DFT results

compound & symmetry & theory & volume [Å³ per atom] \\
\hline
GeSiO4 & C2/c & DFT-PBEsol & 15.2 \\
Nb$_2$Cd$_3$As$_4$ & P$\bar{4}$3m, No. 215 & MACE-MPA-0 (machine-learned potential) & 24.8 \\